Calculated properties

According to PET-MAD, harmonic, on a structure that the potential relaxed and DFT didn't, ZrGe7 (space group Cmcm) has a minimum optical mode frequency at Γ from a machine-learning force field (MLFF, imaginary modes negative) of -27 cm^-1, a maximum phonon frequency at Γ from a machine-learned interatomic potential (no NAC) of 306 cm^-1, a lowest phonon frequency at cell-doubling wavevectors from a machine-learning potential (negative if imaginary) of -24 cm^-1, a frequency of the most unstable phonon mode with a machine-learned interatomic potential (negative, or 0 if all modes are stable) of -27 cm^-1 and an upper limit of the phonon spectrum predicted by an ML potential of 306 cm^-1.